Calculated properties

formula	symmetry	case	theory	remark	result	experimental value
InMoN2	P3m1	-	DFT (PBEsol)	-	magnetic moment per atom 0.00 Bohr magnetons per atom	-
TaFeCo4	P3m1	-	r2SCAN meta-GGA	-	direction-averaged CLTE at 300 K (full QHA with r2SCAN) 7.7 ppm/K; proportion of the positive part of the thermal expansion coefficient α at 300 K cancelled by phonons with Grüneisen parameter γ < 0, from the r2SCAN functional 0.00 %; thermal mismatch stress per kelvin on silicon (r2SCAN thermal expansion) 1.52 MPa/K	-
spinel CdAl2S4	Fd-3m	-	r2SCAN meta-GGA	-	magnetic moment per atom 0.00 Bohr magnetons per atom	-
ordered OsGa2.5Al0.5	Cmm2	-	r2SCAN meta-GGA	-	density 8.82 g/cm^3; energy relative to competing phases 13 meV/atom; crystal binding energy relative to isolated atoms 4.58 eV per atom	-
Zn2Pt3O8	R3m	-	r2SCAN meta-GGA	-	atomic volume 12.4 Å3/atom	-
delafossite AgAlO2	R-3m	-	HSE06 hybrid DFT	-	magnetic moment per atom 0.00 Bohr magnetons per atom	-
C15 TaV2	-	-	r²SCAN+rVV10	-	spin polarization of the current (negative for minority spin) 0.00 %; root mean square Fermi velocity 1.79 10⁵ m/s; minimum plasma frequency over all directions 3.32 eV; ρ0λ 9.4 10⁻¹⁶ Ω m²; best-axis resistivity scaling figure of merit ρ0 × λ 9.4 10⁻¹⁶ Ω m²; worst-axis ρλ product 9.4 10⁻¹⁶ Ω m²	-
Ta3S2	Aem2	-	r2SCAN meta-GGA	-	shear modulus G 76 GPa; E-modulus 191 GPa	-
GaSn9(211) surface	I-4	-	r2SCAN meta-GGA	-	surface formation energy 0.63 J m⁻²	-
AlOs2O6	P4_2/mnm	-	r2SCAN meta-GGA	-	maximum local moment m_max 0.56 μB; μ_0M_s 0.09 T; magnitude of the spin polarization at the Fermi level 19 %; E(lowest non-FM order) − E(FM) 10 meV per magnetic atom	-
layered perovskite Ca3Ti2O7	-	-	r2SCAN meta-GGA	-	density 3.82 g/cm^3; energy relative to competing phases 11 meV/atom; crystal binding energy relative to isolated atoms 6.35 eV per atom	density 3.75 g/cm³ (annealed at 1200 C)
Li2Cu3Al	P63/mmc	-	r²SCAN, from the optical spectrum	-	free-carrier plasma frequency ωp 4.96 eV	-
LiTaWO6	R3	-	r2SCAN meta-GGA	-	atomic volume 11.6 Å3/atom	-
Ta3As2Se	P-62m	-	r²SCAN+rVV10	-	shear modulus G 113 GPa; E-modulus 281 GPa	-
La2Ni2Te	R-3m	-	r2SCAN meta-GGA	-	shear modulus G 19 GPa; E-modulus 53 GPa	-
CuBe2AlSe4	I-4	-	HSE06 hybrid DFT	-	theoretical smallest direct band-gap energy Eg,dir 3.01 eV; theoretical Eg (with SOC) 2.92 eV	-
Co2P	Fm-3m	-	DFT (PBEsol)	-	formation energy -0.66 eV per atom	Co2P (anti-PbCl2 type, Pnma): formation enthalpy -179.9 kJ/mol (from red phosphorus)
Lu3ZrN4	Pm-3m	-	r2SCAN meta-GGA	-	shear modulus G 165 GPa; E-modulus 392 GPa	-
Hf(CN2)2	P21/c	-	r²SCAN+rVV10	-	shear modulus G 48 GPa; E-modulus 127 GPa	-
V3O7	R3m	-	r²SCAN+U	-	density 1.32 g/cm^3; energy relative to competing phases 78 meV/atom	V3O7 (C2/c): density 3.58 g/cm³
Be12SiB6	P3m1	-	r2SCAN meta-GGA	-	transparency bandwidth above the lowest plasmon energy 0.00 eV; width of the photon-energy interval showing hyperbolic behaviour 0.00 eV; CIELAB chroma C*ab 15; L* colour parameter 53; redness (a*) 12; yellowness (b*) -8	-
BeSi2O5	Pnma	-	r2SCAN meta-GGA	-	shear modulus G 130 GPa; E-modulus 321 GPa	-
Al2Ti2SnGeSiO13	P3	-	r2SCAN meta-GGA	-	magnetic moment per atom 0.00 Bohr magnetons per atom	-
KCu3AuTe2	P4/nmm	-	r2SCAN meta-GGA	-	lowest principal value of ρe-ph at 300 K from the r2SCAN functional 32.11 uOhm cm; ratio of the largest to the smallest principal resistivity calculated with r2SCAN 54.17; r2SCAN electron-phonon resistivity at 77 K in the Ziman approximation 10.58 uOhm cm; temperature coefficient of resistivity (TCR) due to electron-phonon scattering at 300 K, calculated with r2SCAN 0.341 % per K; electron transport lifetime τtr at 300 K (Drude model, r2SCAN) 9.7 fs; r2SCAN plasma frequency 3.26 eV	-
HoCoNiB2	I-4m2	-	DFT (PBEsol)	-	atomic volume 11.1 Å3/atom	-
Au4Al3	Im-3m	-	DFT (PBEsol)	-	atomic volume 17.0 Å3/atom	-
Au3InGa2O6	P6_3/mcm	temperature: 300, grain: 50	Boltzmann equation in PET-MAD, on a structure that the potential relaxed and DFT didn't	-	average κL at 300 K (MLIP, BTE) 14.60 W/(m·K); lattice thermal conductivity along the most conductive direction at 300 K from the Boltzmann transport equation with a machine-learned potential 20.72 W/(m·K); MLIP-BTE phonon thermal conductivity at 300 K, minimised over all directions 11.54 W/(m·K); anisotropy factor κ_lat(max)/κ_lat(min) at T = 300 K from the BTE with MLIP force constants 1.80; isotropic average of κl at 300 K in the absence of isotopic disorder (MLFF-based Boltzmann transport calculation) 14.82 W/(m·K); mean relative phonon linewidth at 300 K (BTE, machine-learning potential) 1.51 %	-
RbV3Mo2O14	Cm	-	r2SCAN meta-GGA	-	incompressibility 39 GPa	-
epsilon-FeSi	-	-	r2SCAN meta-GGA	-	density 6.35 g/cm^3; crystal binding energy relative to isolated atoms 4.94 eV per atom; DOS at the Fermi level 0.327 per eV per atom	density 6.1 g/cm³
TiTaWRe	F-43m	-	r2SCAN meta-GGA	-	atomic volume 15.9 Å3/atom	-
PbBrF	P4/nmm	-	r2SCAN meta-GGA	-	magnetic moment per atom 0.00 Bohr magnetons per atom	-
CsNdCuTe3	Cmc21	-	optB86b-vdW	4f levels left out	theoretical VBM–CBM gap 0.00 eV	-